First-principles data

We ran HSE06 hybrid DFT on a germanium dangling bond back-bonded to three germanium atoms near the interface of GeO2 with Ge(001) (model #2) (in the germanium, 0.0 Å away from interface 2) (remark: one site in one model; this method failed its lab check on Si and SiC) and found that its E(0/-1) − E_V, with E_V of Ge is 0.02 eV, its separation of the Ge conduction-band bottom from the 0/-1 charge-state transition level, E_CBM − ε is 0.65 eV, its defect level (0/-1) above E_V of a-GeO2 is 3.37 eV and its E_CBM(a-GeO2) − ε(0/-1) is 1.82 eV.